Simulation summary

Crystal & Symmetry & Method & Result \\
\hline
Pb₂FeBiO₆ & Fm-3m & MACE-MPA-0 (machine-learned potential) & lowest q = 0 optical phonon frequency ν_opt (minus sign if imaginary) -189.5 1/cm \\
W₃Si₂ & P4/mbm & HSE06 & electronic density of states near the Fermi level (within about 0.2 eV) 0.430 states/eV per atom; modulus of rigidity (Hill average) 101.9 GPa; aggregate Young's modulus Y (VRH) 272.5 GPa; c11 373.1 GPa; c12 257.5 GPa; c13 218.2 GPa \\